Simulation summary

According to DFT (PBEsol), Cu diffusion in fcc Al (bulk) (remark: the same calculation in r2SCAN missed its lab check) has a sum of migration energy and any defect formation energy of 1.34 eV. At the RPBE level, bulk diffusion of silicon in bcc molybdenum (remark: the same calculation in r2SCAN missed its lab check) shows a sum of migration energy and any defect formation energy of 3.79 eV. At the r2SCAN meta-GGA level, Ag self-diffusion along the Σ5 (210)[001] symmetric tilt boundary in fcc Ag (remark: this method missed its lab check) shows a Q ∥ [001] (incl. any defect formation) of 0.53 eV. At the r2SCAN meta-GGA level, Rh self-diffusion along the Σ11 (113)[1-10] symmetric tilt grain boundary in fcc Rh (remark: this method missed its lab check) shows a Q ∥ [1-10] (incl. any defect formation) of 2.32 eV, a Q ∥ [33-2] (incl. any defect formation) of 3.24 eV and an activation energy in the easiest direction minus the bulk value of -1.38 eV. At the DFT (PBEsol) level, O diffusion in bulk Cu (remark: the same calculation in r2SCAN missed its lab check) shows a sum of migration energy and any defect formation energy of 0.57 eV. According to RPBE, Pd diffusion along the Σ5 (310)[001] symmetric tilt grain boundary in fcc Au (remark: the same calculation in r2SCAN missed its lab check) has a Q ∥ [001] (incl. any defect formation) of 0.78 eV and a Q ∥ [1-30] (incl. any defect formation) of 0.78 eV. At the r2SCAN meta-GGA level, Cu diffusion along the (10-12)[1-210] symmetric tilt grain boundary in hcp Ru (remark: this method missed its lab check) shows a Q ∥ [1-210] (incl. any defect formation) of 3.65 eV and a Q ∥ [10-1-1] (incl. any defect formation) of 3.93 eV. According to r2SCAN meta-GGA, intergranular diffusion of boron along the Σ3(111)[1-10] symmetrical tilt boundary of bcc tungsten (remark: this method missed its lab check) has a Q ∥ [1-10] (incl. any defect formation) of 2.44 eV, a Q ∥ [11-2] (incl. any defect formation) of 2.44 eV, an activation energy in the easiest direction minus the bulk value of 0.74 eV and a Qgb − Qv + E_seg (minimum over directions, E_seg < 0 for segregation) of -2.83 eV. According to r2SCAN meta-GGA, Ir self-diffusion along the Σ9 (114)[1-10] symmetric tilt grain boundary in fcc Ir (remark: this method missed its lab check) has a Q ∥ [1-10] (incl. any defect formation) of 2.23 eV, a Q ∥ [22-1] (incl. any defect formation) of 3.15 eV and an activation energy in the easiest direction minus the bulk value of -2.10 eV.